Calculated properties

[r2SCAN+rVV10] Sb3Te2Se2 (C2/m), (40-1) surface: work function = 4.29 eV
[r2SCAN+D4] MoAs2O7 (P2_1/c): static k value = 7.3